Simulation summary

At the DFT (r2SCAN) level, Mn2GeS4 [Pnma] shows a maximum atomic magnetic moment μ_max of 4.34 μ_B, a saturation magnetisation μ_0M_s of 0.00 T and a ferromagnetic stabilization energy relative to the lowest competing magnetic order of -65 meV per magnetic atom. Experiment gives Mn2GeS4 (Pnma) an ordered moment of 4.7 μB (orthorhombic, for Mn, 4.2 K).
According to DFT (r2SCAN), HfWSi [#62] has a net magnetization of 0.00 μB per atom.
According to HSE06+D3, BaCoSiO4 [#173] has a formation energy per atom of -2.70 eV atom⁻¹.
According to DFT (r2SCAN), Ti3MoB4 [#6] has a formation energy per atom of -0.88 eV atom⁻¹.
At the r2SCAN+rVV10 level, Ba3SnN [#194] shows a formation energy per atom of -0.78 eV atom⁻¹.
According to DFT (r2SCAN), a (110)-oriented surface of MoIr7 [#225] has a surface formation energy of 3.14 J m⁻².
According to PBEsol+DMFT at 600 K with a fixed double counting, paramagnetic, TlCr3S5 [C2/m] has a paramagnetic DMFT band gap of 0.7 eV, a largest instantaneous local magnetic moment along one axis from DMFT of 3.32 μ_B and a long-time local moment from DMFT of 3.09 μ_B.
According to diffusion Monte Carlo on cohesion (with LDA's fixed nodes), MgB2O4 [C2/c] has an E_coh (DMC) of 6.34 eV atom⁻¹.